Formula  Space group  Case  Functional  Result
Al5In  P4/mmm  -  DFT (PBEsol)  density of states within about 0.2 eV of the Fermi level 0.441 states/eV per atom
ZnCdMg2Se4 (010) surface  Cm  10.4 Å slab  r2SCAN+D3(BJ)  electron affinity 3.62 eV
Ga3InP2As2  P3m1  neutral Ga_In defect, supercell size: 32 atoms  B3PW91  calculated widest gap near the Fermi level 1.740 eV; calculated gap between filled and empty levels 1.740 eV
ScZr3Ru4  R-3m  -  r2SCAN meta-GGA  formation energy -0.75 eV per atom